Computed values

NiPS3 (space group C2/m)
functional: rev-vdW-DF2
E_f: -0.35 eV/atom

TiHf2NbO8 (space group P2)
functional: PBEsol
E_f: -3.23 eV/atom